At the TASK level, an O vacancy with added N near the interface of amorphous HfO2 on amorphous In2O3 (1.3 Å into the amorphous In2O3 from interface 1) (remark: one site in one model; one charge is only metastable; the glass itself may hold the carrier; includes a wider rearrangement of the stack; an unsure charge correction; the same calculation in HSE06 missed its lab check) shows a thermodynamic transition level ε(+3/+2) relative to the valence band maximum of amorphous In₂O₃ of 2.40 eV.